Computed values

DFT-PBE run on TaW2 intermetallic (Fmmm, orthorhombic), (001) surface plane, 6.8 Å thick film (remark: doubtful: it includes the strain energy of another functional's geometry) finished: surface energy = 3.26 J/m²